Simulation summary

At the r²SCAN+rVV10 level, the reaction Ru(acac)(CO)2* + H2 → RuH(CO)2* + Hacac on AlN(0001), with NH2 on three in four of the top Al atoms and NH3 on the rest, carrying the product of N-H* + Ru(acac)2(CO)2 → N-Ru(acac)(CO)2* + Hacac (1.00 nm² cell) (remark: the polar slab has an unscreened field; the precursor's own reaction is doubtful) shows a length of the new Ru-H bond in the product of 1.61 Å.
At the r²SCAN+rVV10 level, the reaction Ru(C6H6)(chd·H)* + H2 → RuH(C6H6)* + chd·H2 on amorphous HfO₂ with 6.7 OH per nm² after the reaction O-H* + Ru(C₆H₆)(chd) → O-Ru(C₆H₆)(chd·H)* (cell footprint 1.19 nm²) (remark: one patch of a glass that a learned potential made; other bonds change too) shows a length of the new Ru-H bond in the product of 1.61 Å.